DFT results

## α-Fe2O3 (R-3c), at 10 GPa
HSE06 results
remark: doubtful: the result may owe much to the strain of another method's geometry
maximum spin magnetic moment on a single atom: 0.994 μ_B
lab value: Fe2O3 (α, corundum, R-3c) at ambient pressure: ordered moment 5 μB (for Fe, approximate, neutron diffraction)

## Cu2MnGeS2Te2 (C2)
r2SCAN results
maximum spin magnetic moment on a single atom: 4.328 μ_B

## CrI6LiRb2 (P-3m1)
HSE06 results
maximum spin magnetic moment on a single atom: 3.223 μ_B

## ClCoHO (P6_3mc), parallel spins
r2SCAN results
maximum spin magnetic moment on a single atom: 2.566 μ_B

## C10H12Br2CuN4O2 (P-1), 4 GPa
HSE06+D3(BJ) results
maximum spin magnetic moment on a single atom: 0.636 μ_B

## Cs2F5Mo (P4/mmm)
MS1 results
maximum spin magnetic moment on a single atom: 2.538 μ_B

## GaMnRh2 (Fm-3m), two-up, two-down spin sequence
N12 results
maximum spin magnetic moment on a single atom: 3.432 μ_B
E − E(FM start): 77.05 meV per Mn atom

## U3O8 (Cmcm)
rVV10+U results
maximum spin magnetic moment on a single atom: 0.889 μ_B
E − E(Cmmm): -87.56 meV atom⁻¹

## CuMnRbTe2 (I-4m2), uniaxial strain ∥ [001]: +2.4%, transverse dimensions constant
SCAN+rVV10 results
maximum spin magnetic moment on a single atom: 4.292 μ_B
strain energy: 2.235 meV atom⁻¹
σ_uniaxial (tensile > 0): 1.069 GPa

## MnO6PbTe (P312)
MS-B86bl results
remark: not the ground state
maximum spin magnetic moment on a single atom: 2.735 μ_B

## PrRbSe2 (R-3m), 0.5 GPa
HSE06 results
maximum spin magnetic moment on a single atom: 1.988 μ_B

## CrMn2S6Ti (R3)
HISS results
remark: not the ground state
maximum spin magnetic moment on a single atom: 4.356 μ_B